PBE gives AgScSe2 (I4_1/amd) (remark: doubtful: the gap is so narrow that the bands may be inverted) an effective mass of electrons of 0.75 m_e.
WC predicts that layered LiTiO2 has a density of states within about 0.2 eV of the Fermi energy of 0.394 states/eV per atom and a Fermi-surface average of vF of 3.882 10⁵ m/s.
PET-OMat-S (machine-learned potential) gives ordered NiGe0.25Si0.75 (Pm) a bulk modulus of 156 GPa.
PBE+D3(BJ) gives B2NP (P-6m2) (remark: without LO-TO splitting) an ω_max(Γ) of 1339 cm-1.
PBEsol gives MgCdZnO3 (P-3m1) (ordered, space group P-3m1, 0% unlike pairs) an energy relative to the P3m1 ordering of 3.112 meV per atom.
PBE predicts that an atomically thin sheet of ordered InSbSe0.5Te2.5 has a calculated electronic band gap of 0.00 eV.
PBEsol gives Ti3Nb2Al3 (P6_3/mcm) a ΔHf of -0.22 eV per atom.
vdW-DF-cx gives cubic Mg2Sn a vL (polycrystal) of 4.833 km s⁻¹, a shear sound speed (polycrystalline) of 2.893 km s⁻¹ and a θD^el of 321.0 K. When it is measured, the Debye temperature is 240 K.